First-principles data

BEEF-vdW predicts that a (100) slab of Mo4Sc3 (I4/mmm) (t_film = 7.9 Å) has a calculated bandgap of 0.00 eV.
PBEsol gives IrSbTe (P213) a hole conductivity effective mass (directional harmonic mean) of 0.275 m_0.
MACE-MPA-0 (machine-learned potential) predicts that CGe2La2Mn2 (C2/m) has a formation energy from the elements of -0.55 eV per atom.
HLE17 predicts that the point defect S_O (next to 1 V) in CaO5V2 (Pmmn) (on 1 of 20 sublattice sites) (remark: not the ground state) has a total spin moment ms of the cell of 8.002 Bohr magnetons and a largest atomic spin magnetic moment of 1.220 Bohr magnetons.
r²SCAN+rVV10 predicts that a neutral Si-on-Co antisite (6-fold site) in Zr4Co7Ge3Si3 (R3m) (34-atom cell, from the pure elements) (remark: doubtful: it includes the strain energy of another functional's geometry) has an energy of formation of 2.79 eV.
r2SCAN gives BaCoO8Te2 (C2/m) a largest atomic spin magnetic moment of 2.608 Bohr magnetons.
r2SCAN predicts that the (11-20) surface of IrCu3Al6 (P3m1) (8.3 Å film) has an E_surf of 1.43 J m⁻².
AM05 gives the point defect Bi_Sb (site 4 of 5) in AsIn7PSb5 (P1) (on 1 of 10 sublattice sites) a calculated HOMO-LUMO energy gap ΔEHL of 0.000 eV.
HSE06 predicts that the (110) surface of Sc3RhCo2 (P4/mmm) (8.8 Å film) has a work function of 4.14 eV.
LDA gives a (001) slab of monoclinic GeO2 (t_film = 4.4 Å) (remark: doubtful: it includes the strain energy of another functional's geometry) an E_surf of 1.85 J m⁻².
r²SCAN+SOC predicts that LaPdSiZn2 (Imm2) has a formation energy from the elements of -0.65 eV per atom.
HSE06 predicts that the point defect Ga_Ni^× (site 2 of 3) in Ga3InLa2Ni4 (P-4m2) (pure-element reservoirs, 30-atom supercell) (remark: doubtful: it includes the strain energy of another functional's geometry) has an energy of formation of -0.11 eV.
PBEsol gives MnFeCo2 (P4/mmm) a DOS near EF (about ±0.4 eV) of 0.679 states/eV per atom, a spin polarisation in the vicinity of the Fermi level of 30.65 % and a largest atomic spin magnetic moment of 2.840 Bohr magnetons.
PBEsol predicts that a neutral Ag-on-Sn antisite (site 1 of 2) in RuAgSn4 (Fmmm) (24-atom cell, from the pure elements) has an energy of formation of 0.90 eV.
PBEsol predicts that the point defect O_i^× in BaCu2In (R-3m) (32-atom host supercell) has a DOS near EF (about ±0.4 eV) of 0.496 states/eV per atom.
HSE06 predicts that the point defect Ge_i^× in Ge7SSe5Te (Cm) (42-atom host supercell) has a calculated HOMO-LUMO energy gap ΔEHL of 0.000 eV.
rVV10 predicts that the point defect S_At (site 3 of 3) in At4Ta (C2/m) (on 1 of 24 sublattice sites) has a calculated HOMO-LUMO energy gap ΔEHL of 0.000 eV.
RS-DDH predicts that a neutral Mg-on-Zn antisite (site 2 of 3) in MgCd2Zn3S6 (P3m1) (48-atom cell) has a calculated largest eigenvalue gap in the neighborhood of the Fermi level of 2.918 eV and a calculated HOMO-LUMO energy gap ΔEHL of 2.918 eV.
SOGGA predicts that In3AlAs2Sb2 (R3m) has a Hill shear modulus of 22.56 GPa, a Young's modulus (Voigt–Reuss–Hill average) of 59.11 GPa, a single-crystal elastic constant C11 of 83.95 GPa, a single-crystal elastic constant C12 of 38.13 GPa and a single-crystal elastic constant C13 of 31.60 GPa.
MS1 predicts that the point defect Mo_W^× (site 2 of 3) in MoS5Te3W3 (P3m1) (pure-element reservoirs, 36-atom supercell) (remark: doubtful: it includes the strain energy of another functional's geometry) has an energy of formation of -0.32 eV.
PBEsol predicts that the (10-10) surface of RbTlI2 (R-3m) (7.2 Å film) has a calculated lowest direct band-gap energy E_dir of 2.548 eV.
r²SCAN+D3(BJ) predicts that the point defect Sb_As (site 1 of 4) in anorpiment (As2S3) (P-1) (on 1 of 16 sublattice sites) has a lattice constant a of 5.782 Å, a b-axis lattice constant of 8.827 Å, a c-axis length of 10.26 Å, an average nearest-neighbor distance at the 3-coordinate dopant site of 2.467 Å and a ΔV/V (per-atom volumes) of 0.733 %.
r²SCAN+rVV10 predicts that Bi substituting for Se (site 3 of 3) in NbMoSe3Te (P-3m1) (1 in 18) has a substitution energy of 1.99 eV.
PBEsol gives NiPdSi (P-62m) an atomic volume of 12.4 Å³ per atom.